Calculated properties

[transition-state theory on r²SCAN+rVV10] non-crystalline GeO2, reaction Ge-O + CH3OH → Ge-OCH3 + H-O of one molecule with one Ge-O bond, at one 1.77 Å bond picked for a low transition state, with the attacked Ge bonded to 4 O, and the leaving O to 2 Ge at an angle of 124° to the bond (remark: not checked against measurements; a learned potential made the glass; other bonds change too; no tunnelling or back reaction): log₁₀ k_eff (effective rate per bond in s⁻¹, equilibrium with 1 bar gas, 400 °C) = 6.2, log₁₀ k_eff (effective rate per bond in s⁻¹, equilibrium with 1 bar gas, 900 °C) = 5.5
[optB88-vdW//rev-vdW-DF2] reaction Ru(C6H6)(chd)* → Ru(chd)* + C6H6* on Al-terminated RuAl(100) precovered with 6.2 CH3 per nm², 1.61 nm² cell, chd: 1,3-cyclohexadiene (remark: the same calculation in rev-vdW-DF2 missed its lab check on clean surfaces' barriers): forward barrier E_a,fwd, referenced to the adsorbed reactant = 1.76 eV, apparent activation energy relative to the gas-phase reactant = 0.77 eV
[LC-ωPBE-D3(BJ)/SMD//B3LYP-D4 with no outer waters] aqueous conversion of [Ti(H2PO4)(H2O)5]²⁺ (octahedral, doublet, ligand bound by 1 phosphoryl O, protonated at phosphoryl O ×2) to [Ti(H2PO4)(H2O)6]²⁺ (pentagonal bipyramidal, doublet, ligand bound by 1 phosphoryl O, protonated at phosphoryl O ×2), balanced by liquid water; ligand, in any protonation state: phosphate (remark: not checked against measurements): standard Gibbs energy difference (products − reactants) at 25 °C = 26.1 kJ/mol
[PBEsol at r²SCAN's lattice] C-type Y2O3, silicon–hydrogen complex (Si_Y–H_i), charge 0, C3 symmetry, local vibrational mode: the 2nd highest of 4, a bend or wag of H across its bond to Si, 2-fold degenerate (remark: the structure may be metastable in r2SCAN): ν_harm = 844 cm-1
[r²SCAN+rVV10] (101)-oriented alpha-cristobalite SiO2 with 4.9 Q3 Si-OH surface sites per nm², band of the Hf-O stretch of O bonded to Hf and Si (mixed with the Si-O stretch of O bonded to Hf and Si; one mode per cell) at the reacting site after the step Hf-O-H* + SiMe3(NMe2) → Hf-O-SiMe3* + HNMe2 (earlier: HfCl4 binds at O-H and loses Cl as HCl, then H2O replaces the grafted group's Cl with OH, releasing HCl (three times)), 1.6 nm² cell (remark: the product may have lower forms): average interatomic distance in the bonds that stretch = 1.925 Å, longitudinal interatomic force constant (Cartesian IFC) of the bond = 21.5 eV/Å², share of the assigned vibration in the band = 39 %
[RPBE] isolated Ti adatom on Re(0001) at an A step (square microfacet): step attachment energy at the ascending step edge, relative to the terrace (negative if bound to the step) = -0.934 eV
[ωB97M-V//r²SCAN+rVV10] β-ZrF4(100) plus one ZrF4 formula unit, ligand transfer F* + CCl4 → Cl* + CFCl3, which hands Cl to the added Zr atom (originally bonded to 6 F), 1.54 nm² cell (remark: r2SCAN+rVV10 missed its lab check on barriers; the saddle may be that of another motion): forward activation barrier starting from the adsorbed reactant = 0.64 eV, transition-state energy relative to the separated reactants = 0.26 eV, reverse barrier from the adsorbed products = 0.46 eV, overall barrier including desorption (largest rise from any state to a later one) = 0.65 eV
[transition-state theory on RPBE with r²SCAN+rVV10's prefactor] a single Si adatom on Ag(110) (remark: the same calculation in r2SCAN+rVV10 missed its lab check on barriers): single-path hopping rate in the second most favorable direction at 25 °C = 1.2e-06 s⁻¹, single-path hopping rate in the second most favorable direction at 100 °C = 0.0059 s⁻¹, single-path hopping rate in the second most favorable direction at 250 °C = 98 s⁻¹, single-path hopping rate in the second most favorable direction at 400 °C = 21000 s⁻¹
[r²SCAN+rVV10] GaN(10-10), with one NH2 on each top Ga and one H on each top N, after adsorbing 2.0 HF per nm², 0.99 nm² cell (remark: from a provisional projection): mean H-N ICOHP for added H bonded to 1 N = -8.77 eV, mean BO(H–N) by ICOBI, added H bonded to 1 N = 0.90
[r²SCAN on r²SCAN+rVV10 geometries] vacuum-separated Hf0.5Zr0.5O2 (111) slab containing 6 cation planes and constructed from the non-centrosymmetric orthorhombic structure (space group Pca2_1), polar axis c, Hf and Zr in alternate planes, with 1 × (OH⁻ added on the positive face and H⁺ added on the negative face), doped with 1 Si for Hf per 45 Å² cell, dopants in the outermost cation layer at the polarization's positive face (remark: the same calculation in r2SCAN+rVV10 missed its lab check): segregation energy, E(Si at this site) − E(Si at slab center) = -1.350 eV per Si
[DFT (r2SCAN)] metal-insulator-metal stack (amorphous Al2O3, TaN(001) electrodes, O excess of 4.8 atoms/nm²), N atom (bonded to 4 Ta at 2.03 to 2.38 Å and 1 La at 2.51 Å; bonded to the added La; in the electrode's outer plane) at La on Ta's site (0.8 Å outside the electrode's outer plane) in a stack (remark: one small model of the interface; the stack has a lower, rebuilt form; includes a wider rearrangement of the stack; atoms move off their sites): topological (Bader) charge of N in the ground state = -1.73 e
[DFT (r2SCAN)] In-Ga-Zn oxide (amorphous, 2:1:2 metal atomic ratio), O atom (bonded to 1 Ga and 2 Zn; 3.50 Å from the defect) at an O vacancy (charge +2; the missing O was bonded to 2 In and 1 Zn; nearest metals In at 2.2 Å, In at 2.3 Å, Zn at 2.5 Å, Zn at 2.9 Å and Ga at 3.5 Å) (remark: not checked against measurements; a learned potential made the glass; without the cell's charged background, about 0.2 eV higher per unit of positive charge; with the core hole its sign may differ): ΔE_B(O 1s, initial state) with respect to the pristine-film O average = 0.37 eV, initial-state O 1s core-level shift (CLS) from the same atom's binding energy in the pristine structure = 0.33 eV
[HISS] substitutional Zn on an Al site near the amorphous Al2O3/amorphous InGa3Zn2O8 interface, 5.2 Å into the amorphous Al2O3 from interface 1, at a site bonded to 6 O (remark: one site in one model; shallow levels aren't counted): lowest-formation-energy charge state with the Fermi level at the valence band edge of amorphous InGa3Zn2O8 = 0.00 e, stable charge state at the CBM of amorphous InGa3Zn2O8 = -1 e
[RPBE//rev-vdW-DF2] reaction Ni(tmeda)Cl2* → Ni(CH3N(CH2)CH2CH2N(CH3)CH3)Cl2* + H* on Ni/Si-terminated NiSi(111) precovered with 2.6 N(CH3)2 per nm², 1.54 nm² cell, tmeda: tetramethylethylenediamine (remark: the barrier may be too low, as DFT didn't follow the whole path; may be bound too weakly, as this method favours another spin): apparent activation energy relative to the gas-phase reactant = 2.96 eV
[rev-vdW-DF2//r²SCAN+rVV10] bare Pt(111), reaction MoF6 → MoF5* + F* (dissociative adsorption), 1.07 nm² cell (remark: not checked against measurements; its electronic state is in doubt): E_rxn (product vs. separated reactants) = 0.61 eV
[r²SCAN+rVV10] monolayer of Ga2SeTe2 adopting the α-In2Se3 structure, layer sequence Te–Ga–Se–Ga–Te from top to bottom, in a form with both metals fourfold, on the polar form's lattice (remark: not checked against measurements; the gap closes away from the polar form, so it's sensitive to the k-mesh; the polar form has no barrier to reversal): energy difference ΔE with respect to the polar phase = -104.70 meV per 5-atom cell
[PBEsol ΔSCF on r²SCAN+rVV10 geometries] clean m-ZrO2(-111), surface O atom (bonded to 2 Zr, and to C of the adsorbate; 0.1 Å above the adsorbate-free surface's top heavy atom) beside intact adsorbed CO2, coverage 0.75 per nm² (remark: its lab check passed, but had no case like this): O 1s binding energy (referenced to the vacuum level of the adsorbate-free surface, calibrated to one measured line) = 536.90 eV, ΔE_B(O 1s) relative to the substrate line = 1.56 eV
[transition-state theory on r²SCAN+rVV10] isolated Hf adatom on Mo(211) (remark: this method missed its lab check on barriers; the slab's magnetism may be an artefact): single-path hopping rate in the second most favorable direction at 25 °C = 4.7e-33 s⁻¹, single-path hopping rate in the second most favorable direction at 100 °C = 4.8e-24 s⁻¹, single-path hopping rate in the second most favorable direction at 250 °C = 8.9e-14 s⁻¹, single-path hopping rate in the second most favorable direction at 400 °C = 4.4e-08 s⁻¹
[r²SCAN on HSE06 geometries] wurtzite AlN in P6_3mc, #186, zirconium–vacancy complex (Zr_Al–V_N), charge +1, spin 1/2, about Cs symmetry, nucleus: Al with 4 N at 1.88 to 1.96 Å, 4.75 Å from the atom with the most spin (remark: the isotropic part lacks core polarization): a_iso(²⁷Al) = 8.49 MHz, axial part b of the aluminum-27 hyperfine interaction (A∥ = A_iso + 2b) = 1.03 MHz
[PBEsol on r²SCAN geometries] Ti2AlN in P6_3/mmc, #194, antimony diffusing by the vacancy mechanism, on Al's site, paired with a vacancy of Al (remark: the same calculation in r2SCAN missed its lab check): extrinsic diffusion activation energy (fixed vacancy concentration) = 0.40 eV
[harmonic transition-state theory on optB88-vdW//rev-vdW-DF2] reaction HfH(NH2)CpCl* → Hf(NH2)CpCl* + H* on Hf/N-terminated HfN(100) (remark: the same calculation in rev-vdW-DF2 missed its lab check on barriers): 200 °C forward rate constant, log10(k/s⁻¹) = 3.8, 300 °C forward rate constant, log10(k/s⁻¹) = 5.5, 400 °C forward rate constant, log10(k/s⁻¹) = 6.7, log10 of the reverse rate coefficient in s⁻¹ per surface site at 300 °C, for unit coverages of the reacting species = 10.6
[DFT-PBEsol] Al2Lu in Fd-3m, #227, nitrogen–vacancy complex (N_i–V_Al) (remark: not checked against measurements): E_f − E_f,min for N sites, Al-rich limit bounded by zero native defect formation energy = 2.02 eV, E_f − E_f,min for N sites, Lu-rich limit bounded by zero native defect formation energy = 1.00 eV, relative formation energy of N (most stable site = 0) at chemical potentials midway between the two limits = 1.51 eV
[HSE06 on r²SCAN geometries] amorphous In-Ga-Zn oxide (In:Ga:Zn = 3:2:1), nearest metal to an H on metal at interstitial H (charge -1) (remark: such values missed their lab check; a learned potential made the glass; some sites include a lasting rearrangement of the glass; most sites probably have a lower form): ⁷¹Ga nuclear quadrupole coupling constant C_Q (largest absolute value, 9 sites with Ga in that position) = 30.7 MHz, 1σ dispersion of the absolute quadrupole coupling constant C_Q of gallium-71 over 9 sites occupied by gallium = 6.0 MHz, site-averaged size of the nuclear quadrupole coupling constant C_Q of ⁷¹Ga over 3 sites with 3 O and 1 H neighbors = 21.0 MHz, site-averaged size of the nuclear quadrupole coupling constant C_Q of ⁷¹Ga over 4 sites with 4 O and 1 H neighbors = 20.2 MHz
[hybrid DFT (HSE06)] rutile TiO2, chromium substituting for titanium (Cr_Ti), charge +1, spin 1/2, about C1 symmetry, nucleus: Ti with 6 O at 1.92 to 2.00 Å, 2.96 Å from the atom with the most spin (remark: hardly checked against measurements for such a metal): A_iso(⁴⁷Ti) = -7.21 MHz, axial component of the ⁴⁷Ti hyperfine tensor, (A∥ − a_iso)/2 = -0.59 MHz
[DFT (r2SCAN)] AlP (F-43m) with Se on 6.25% of the P sites (1.5×10²¹ cm⁻³), periodic array of neutral dopants, at the undoped r2SCAN lattice, no spin-orbit coupling (remark: the same calculation in HSE06 missed its lab check): calculated doping-induced band gap change between the host-like band edges = 0.043 eV
[PBE0-D3(BJ) on r²SCAN+rVV10 geometries] non-crystalline GeSe2, reaction Ge-Se + H2S → Ge-SH + H-Se of one molecule with one Ge-Se bond, mean over 3 typical bonds (remark: the same calculation in r2SCAN+rVV10 missed its lab check on reaction energies; a learned potential made the glass; at some sites it includes a lasting rearrangement of the glass): product-state energy with the free molecule plus empty glass as the zero of energy (negative = more stable) = 0.36 eV
[hybrid DFT (HSE06)] hexagonal BN, carbon–vacancy complex (C_B–V_N), at the measured lattice, charge -1, spin 1/2, about C1 symmetry, nucleus: B with 2 N at 1.41 to 1.45 Å and 1 C at 1.55 Å, 1.55 Å from the atom with the most spin (remark: this charge is never the stable one; in a test radical the isotropic part was over 25% off the all-electron value): A(¹¹B) principal value (smallest in magnitude) = -11.1 MHz, ¹¹B principal hyperfine component A_2 (intermediate in magnitude) = -18.3 MHz, largest-magnitude principal value of the ¹¹B hyperfine tensor = -24.4 MHz, core-polarization contribution to the ¹¹B isotropic hyperfine coupling constant = -4.01 MHz
[a mean-field microkinetic model on rev-vdW-DF2 (worse than guessing on published processes)] AB-type thermal ALD cycle (A = RuH2(PF3)4, B = SiH2I2) for RuSi on the Ru/Si termination of CsCl-type RuSi(110), doses: 10 Pa for 2 s then 100 Pa for 10 s, with 5 s purges (remark: this model missed its lab check; growth from the precursor alone may be false; some by-products' volatility is assumed; by-products leave only because the model's crowding weakens their binding; unlimited, CVD-like growth from an endless supply of gas, off the film's composition, with solid SiP favoured; not yet steady): net per-cycle Ru growth at 200 °C = 0.72 atoms/nm², net per-cycle Si growth at 200 °C = 1.1 atoms/nm²
[RPBE ΔSCF on r²SCAN+rVV10 geometries] uncovered (111) face of copper, C atom (in CH3; bonded to 3 H, and to 3 Cu of the surface; one of 2 alike) of the adsorbed product of the step AlMe2* → AlMe* + Me* (earlier: AlMe3 monomer dissociates at its bond to Me), coverage 1.14 per nm² (remark: its lab check passed, but had no case like this; the product may have lower forms): C 1s core-level binding energy relative to E_F (calibrated against one experimental peak) = 283.79 eV
[r²SCAN on HSE06 geometries] rutile SnO2, ruthenium substituting for tin (Ru_Sn), charge 0, spin 1, about D2h symmetry, nucleus: Ru with 6 O at 1.98 to 2.01 Å, part of the defect and with the most spin (remark: transition-metal guests' couplings missed their lab check; the orbital term is left out, and may be large): ¹⁰¹Ru isotropic hyperfine constant = 81.2 MHz, ¹⁰¹Ru anisotropic hyperfine constant b (A∥ = a + 2b) = -17.2 MHz
[DFT (r2SCAN)] Mo diffusion along the fcc Ir Σ3[1-10](111) STGB (remark: this method missed its lab check): ΔE_seg (reference: most stable solute site in bulk Ir, negative = segregation favored) = -0.08 eV
[hybrid DFT (HSE06)] interstitial-type O defect near the boundary of non-crystalline ZrO2 on non-crystalline Al2O3, 5.5 Å into the amorphous Al2O3 from interface 1, bonded to 2 Al + 1 O at charge 0, bonded to 4 Al at charge -2 (remark: one site in one model; a metastable level; includes a wider rearrangement of the stack; not converged with the cell's size; this method missed its lab check; includes rebonding): configuration coordinate displacement ΔQ for the 0/-1 transition = 11.3 amu^½ Å